Calculated properties

Compound; Space group; Case; Method; Remark; Result
Lu-doped monoclinic Hf0.5Zr0.5O2 (P21/c) with Lu on 6.25% of cation sites and charge-compensating vacancies on 1.56% of O sites; -; stress-free, Hf15Zr15Lu2O63 SQS supercell, one configuration; r2SCAN+rVV10; -; "density ρ 8.034 g/cc; effective frequency of the polar lattice vibrations 345 cm⁻¹"
wurtzite Al0.67Sc0.33N with Gd on 4.17% of the cation sites; -; stress-free, one quasi-random Al30Sc16Gd2N48 cell; r2SCAN+rVV10; -; "density ρ 3.692 g/cc; effective frequency of polar phonons polarized perpendicular to c 595 cm⁻¹; ω_eff,∥ of the polar phonons (∥ c) 472 cm⁻¹"
polar orthorhombic (Pca21) ZrO2 with Yb on 18.8% of the cation sites and compensating vacancies on 4.69% of the O sites; -; stress-free, one quasi-random Zr26Yb6O61 cell; r2SCAN+rVV10; the polar phase is strongly distorted; "density ρ 6.616 g/cc; effective frequency of the polar lattice vibrations 266 cm⁻¹"
Ni2Si; Pnma; nickel atoms randomly occupying silicon lattice sites, defect-to-lattice-site ratio 3.1:100, corresponding to 9% of the silicon positions; DFT-PBEsol; -; "density ρ 7.77 g/cc; relative volume difference from the pristine crystal with the same number of sites (uncertain by 0.5 percentage points or more) -0.2 %"